## potassium palladium plutonium sulfide (KPdPuS$_{3}$) (space group Cmcm)
r2SCAN meta-GGA results
average Bader volume per K atom: 21.5 Å3
average Bader volume per Pd atom: 19.4 Å3
average Bader volume per Pu atom: 18.6 Å3
average Bader volume per S atom: 28.5 Å3

## thallium strontium neptunium sulfide (Tl$_{2}$SrNpS$_{4}$) (space group P2/m)
r2SCAN+rVV10 results
average Bader volume per Tl atom: 30.9 Å3
average Bader volume per Sr atom: 18.4 Å3
average Bader volume per Np atom: 19.6 Å3
average Bader volume per S atom: 30.1 Å3

## TiAg3Zn4 (space group P4/mmm)
r2SCAN meta-GGA results
average Bader volume per Ti atom: 12.3 Å3
average Bader volume per Ag atom: 17.6 Å3
average Bader volume per Zn atom: 14.8 Å3

## GdRh$_{5}$ intermetallic (space group P6/mmm)
r2SCAN meta-GGA results
average Bader volume per Gd atom: 16.6 Å3
average Bader volume per Rh atom: 16.8 Å3

## NbNiPd (space group Pmmn)
r2SCAN meta-GGA results
average Bader volume per Nb atom: 13.4 Å3
average Bader volume per Ni atom: 12.9 Å3
average Bader volume per Pd atom: 16.6 Å3

## platinum gallium germanide (Pt$_{12}$Ga$_{3}$Ge) (space group P4/mmm)
r2SCAN meta-GGA results
average Bader volume per Pt atom: 16.4 Å3
average Bader volume per Ga atom: 10.2 Å3
average Bader volume per Ge atom: 11.8 Å3

## LuNiGa intermetallic (space group Pnma)
r2SCAN meta-GGA results
average Bader volume per Lu atom: 14.7 Å3
average Bader volume per Ni atom: 17.7 Å3
average Bader volume per Ga atom: 18.0 Å3

## Cs$_{2}$BaP$_{2}$O$_{7}$ (space group P2$_{1}$/c)
r2SCAN meta-GGA results
average Bader volume per Cs atom: 35.2 Å3
average Bader volume per Ba atom: 25.4 Å3
average Bader volume per P atom: 2.9 Å3
average Bader volume per O atom: 17.6 Å3

## zinc iron fluoride (ZnFeF$_{4}$) (space group Cmmm)
r2SCAN+U results
average Bader volume per Zn atom: 8.7 Å3
average Bader volume per Fe atom: 9.6 Å3
average Bader volume per F atom: 13.2 Å3

## neodymium cobalt hydride (NdCoH$_{6}$) (space group R$\bar{3}$m)
r2SCAN meta-GGA results
average Bader volume per Nd atom: 17.6 Å3
average Bader volume per Co atom: 10.7 Å3
average Bader volume per H atom: 6.0 Å3

## HfTa$_{5}$Mo$_{6}$ intermetallic (space group Immm)
r2SCAN meta-GGA results
average Bader volume per Hf atom: 13.8 Å3
average Bader volume per Ta atom: 15.8 Å3
average Bader volume per Mo atom: 18.3 Å3

## Ti$_{5}$Al$_{11}$ intermetallic (space group P4mm)
r2SCAN meta-GGA results
average Bader volume per Ti atom: 12.4 Å3
average Bader volume per Al atom: 17.1 Å3